First-principles data

r²SCAN predicts that Cu3Pd4O12 in Im-3 has a shortest Cu–O bond length of 1.84 Å and a shortest Pd–O bond length of 2.00 Å.
r²SCAN predicts that Co3Ni2Ir2 in C2/m has a shortest Co–Ni bond length of 2.44 Å, a minimum Co–Co interatomic distance of 2.45 Å and a shortest Co–Ir bond length of 2.54 Å.
r²SCAN predicts that SrMg₃GeN₄ in #8 has a shortest Ge–N bond length of 1.82 Å, a shortest Mg–N bond length of 2.01 Å and a shortest Sr–N bond length of 2.66 Å.
r²SCAN predicts that KLiCeO₃ in #11 has a shortest Li–O bond length of 1.89 Å, a shortest Ce–O bond length of 2.14 Å and a shortest K–O bond length of 2.78 Å.
r2SCAN+U predicts that Rb2NaNpO4 in P2/m has a shortest Np–O bond length of 1.98 Å, a shortest Na–O bond length of 2.43 Å and a shortest Rb–O bond length of 2.77 Å.
r2SCAN+rVV10 gives Co2VTe3 in P21/m a minimum Co–Co interatomic distance of 2.47 Å, a shortest Co–Te bond length of 2.53 Å and a shortest Co–V bond length of 2.57 Å.
r²SCAN gives Ag₁₅InSn₄ in #123 a minimum Ag–Ag interatomic distance of 2.96 Å, a shortest Ag–In bond length of 2.96 Å and a shortest Ag–Sn bond length of 2.98 Å.
r2SCAN+rVV10 gives C₁₁H₁₆BNO₄ in #4 a shortest H–O bond length of 0.99 Å, a shortest H–N bond length of 1.03 Å, a shortest C–H bond length of 1.08 Å, a shortest C–O bond length of 1.25 Å, a shortest B–O bond length of 1.37 Å and a minimum C–C interatomic distance of 1.39 Å.